When ordered Sn0.5Ge0.5Te [R3m, no. 160] is calculated with r²SCAN+rVV10, the magnetic moment per atom is 0.00 Bohr magnetons per atom.
When Cu4S3 [P6_3/m, no. 176] is calculated with PBEsol, the magnetic moment per atom is 0.00 Bohr magnetons per atom.
When Sr5Rh6Ga6 [Im-3m, no. 229] is calculated with r2SCAN, the magnetic moment per atom is 0.00 Bohr magnetons per atom.
When RbZn2VMoO8 [P-1, no. 2] is calculated with r2SCAN, the magnetic moment per atom is 0.00 Bohr magnetons per atom.
When ordered Cu2Te2.5Se0.5 [Pmmn, no. 59] is calculated with r2SCAN, the magnetic moment per atom is 0.00 Bohr magnetons per atom.
When Cu3Hg3Be3Al2BTe12 [I-4] is calculated with r2SCAN, the magnetic moment per atom is 0.00 Bohr magnetons per atom.
When 4H(a)-tantalum diselenide is calculated with r²SCAN+rVV10 (remark: the magnetic order is undecided), the magnetic moment per atom is 0.26 Bohr magnetons per atom.
When ordered Cd0.125Zn0.875P2 [C2, no. 5] is calculated with r2SCAN, the magnetic moment per atom is 0.00 Bohr magnetons per atom.
When Mg2Ni6C [Fm-3m, no. 225] is calculated with r2SCAN, the magnetic moment per atom is 0.00 Bohr magnetons per atom.
When magnesium chromate [P3_121, no. 152] is calculated with r2SCAN, the magnetic moment per atom is 0.00 Bohr magnetons per atom.
When MgHf3Zn2Al18 [Pmm2, no. 25] is calculated with r2SCAN, the magnetic moment per atom is 0.00 Bohr magnetons per atom.
We ran r2SCAN on Hf2Zr2NbC4N [R-3m, no. 166] and found that its magnetic moment per atom is 0.00 Bohr magnetons per atom.
We ran r2SCAN on Ruddlesden-Popper Sr3Hf2O7 [Cmc2_1, no. 36] and found that its magnetic moment per atom is 0.00 Bohr magnetons per atom.
We ran r²SCANh on LiCuAl2S4 [I-4, no. 82] and found that its magnetic moment per atom is 0.00 Bohr magnetons per atom.
We ran r2SCAN on Os2Si3 [Pbcn] and found that its magnetic moment per atom is 0.00 Bohr magnetons per atom.
When CsNaLiSb [P-3m1, no. 164] is calculated with r²SCAN+rVV10, the magnetic moment per atom is 0.00 Bohr magnetons per atom.